compound  symmetry  theory  lowest zone-centre optic mode frequency (negative when imaginary) [cm-1]
ordered CdS0.75Te0.125Se0.125  No. 6  r2SCAN  35.47